Simulation summary

DFT-PBEsol run on rhombohedral Ag7Cu2 in R-3 finished: mean atomic volume = 16 Å³/atom